PBEsol+DMFT predicts that the neutral S vacancy (site 3 of 3) in hexagonal MoS3TeV [#187] (36-atom cell) has a largest long-lived d-shell local moment in the paramagnetic state of 0.821 μ_B and a largest equal-time local magnetic moment of any d shell of 1.940 μ_B.
r2SCAN meta-GGA predicts that monoclinic BiCu2SbSr2 [#12] has a Debye temperature from elastic constants of 253.4 K.
r2SCAN meta-GGA predicts that a (010)-oriented orthorhombic Ag3BrI2 surface [#44] (6.7 Å film) has a mean nearest-neighbour (NN) spacing of 2.717 Å, an extent of the slab's atomic coordinates along the surface normal of 4.953 Å and a shortest interatomic distance of 2.676 Å.
HSE06 hybrid DFT predicts that the neutral Rh vacancy in tetragonal AgMg5Rh [#123] (28-atom cell, from the pure elements) (remark: doubtful: it includes the strain energy of another functional's geometry) has an E_form of 2.23 eV.